Computed values

Q: What does HSE06 give for F on O's site next to a vacancy of O in HfZrO4 in Pc (polar orthorhombic phase, Hf and Zr in alternate (001) planes, charge 0, spin 1/2, on the O site with 2 Hf and 1 Zr at a mean 2.11 Å and the O site with 2 Hf and 2 Zr at a mean 2.19 Å, about C1 symmetry, nucleus: Zr with 6 O at 2.07 to 2.25 Å, with the most spin) (remark: not checked against measurements)?
A: The ⁹¹Zr quadrupole coupling constant CQ is -24.8 MHz and the electric field gradient asymmetry parameter is 0.87.

Task: estimate the DD-PBE0 on HSE06 geometries result for a carbon interstitial defect in monoclinic ZrO2 in P2_1/c (charge -1, spin 1/2, about C1 symmetry, nucleus: Zr with 7 O at 2.05 to 2.34 Å and 1 C at 2.47 Å, 2.47 Å from the atom with the most spin) (remark: this charge is never the stable one).
Answer: ⁹¹Zr quadrupole coupling constant CQ -27.3 MHz and atomic spin population (Voronoi partitioning) 0.104 electrons